First-principles data

amorphous InGaZnO4 of low density (5.24 g/cm³), O atom (bonded to 1 In, 1 Ga and 2 Zn; 3.44 Å from the defect) at interstitial H (charge -1; as H on metal; nearest metals In at 1.8 Å, Zn at 2.7 Å, Zn at 2.7 Å, Ga at 2.9 Å and Ga at 3.3 Å) / r2SCAN (remark: not checked against measurements; a learned potential made the glass; usually not the lowest form at this charge; without the cell's charged background, about 0.2 eV higher per unit of positive charge; with the core hole its sign may differ) / initial-state ΔBE(O 1s) vs. the O mean in the defect-free film 0.23 eV / O 1s binding energy shift without final-state effects, relative to the same atom in the absence of the defect -0.14 eV